{"compound": "Fe6ZnGa", "space_group": "Fm-3m, #225", "method": "DFT-r2SCAN", "calculated band gap [eV]": 0.0}
{"compound": "ZnHfN2", "space_group": "P63mc", "method": "DFT-HSE06", "calculated band gap [eV]": 3.2}